Calculated properties

Task: estimate the r2SCAN+rVV10 result for (001)-oriented polar orthorhombic Hf0.5Zr0.5O2 (space group Pca2_1) between short-circuited (110)-oriented molybdenum electrodes (8 cation planes thick, ordered alloy, bcc Mo strained to fit the film, abrupt single-domain model, polarization counted from cubic fluorite, with Ta in place of the metal of the electrode's first plane at its top interface, polarized away from the top interface, at the interface that the polarization points toward) (remark: not checked against measurements; the film reconstructed here).
Answer: density of atomic contacts across the interface between film-side O and electrode-side Mo 11.4 per nm², smallest interatomic separation between film-side O and electrode-side Mo 2.12 Å, interatomic distance averaged over O(film)···Mo(electrode) contacts 2.17 Å, density of atomic contacts across the interface between film-side Hf and electrode-side Mo 13.9 per nm², smallest interatomic separation between film-side Hf and electrode-side Mo 2.79 Å and interatomic distance averaged over Hf(film)···Mo(electrode) contacts 3.26 Å